Calculated properties

Task: estimate the DFT (PBEsol) result for polar orthorhombic (Pca21) ZrO2 ((111) film at 0% biaxial strain, uniform polarization reversal with the polar and spacer layers swapping roles) (remark: the same calculation in r2SCAN+rVV10 missed its lab check; real films switch at far lower fields).
Answer: intrinsic coercive field from the path's steepest slope (forward) 10.7 MV/cm and intrinsic coercive field from the path's steepest slope (backward) 11.4 MV/cm